First-principles data

Compound; Symmetry; Case; Functional; Result
Cu2ZnSiSe2S2; #5; Nb_Cu; the study of a defect (r²SCAN, along one configuration coordinate); "full width at half maximum of the defect emission at 300 K 0.29 eV; Huang-Rhys factor of the defect 9.6"
Sr2ZnAsP; Cmc21; -; DD-r²SCANH with spin-orbit coupling; theoretical energy band gap 1.4 eV
MgSn(BO3)2; R-3; -; hybrid DFT (HSE06); theoretical energy band gap 5.9 eV
magnesium tetraphosphide (MgP4); #14; (100) surface; the study of adsorption in HSE06+D4 (starting from r²SCAN+rVV10's structures); CO adsorption energy (HSE06+D4) -0.49 eV
BiScO4 (100); #109; -; DFT (r2SCAN); surface formation energy 1.0 J/m^2
Fe4CoGe2; #166; -; DFT (r2SCAN); formation enthalpy 0.0 eV per atom
L-antimony(III) oxyfluoride; -; -; G0W0 from r²SCAN, before the exciton; theoretical G₀W₀ quasiparticle gap (excitonic effects neglected) 5.22 eV
Rb8Li8Mg7FeO16; Cm; -; DFT (r2SCAN); "shear modulus μ 28 GPa; Young's modulus of elasticity 73 GPa"
GaTiF6; P-1; -; r²SCAN+U; "density 3.84 g/cm3; E_hull (compound itself excluded from the hull) 0 meV atom⁻¹"
wurtz-stannite Ag2CdSiS4 (120); -; -; DFT (r2SCAN); surface formation energy 0.3 J/m^2
BaNbS3 (11-20); #194; -; DFT-PBEsol; E_vac − E_F 4.2 eV
CeHf3O8; #2; -; r²SCAN (on a learned potential's structures, which DFT didn't relax again where its forces were small, with any size correction from that potential's own relaxations); hydrogen interstitial migration energy along the most favorable pathway 0.555 eV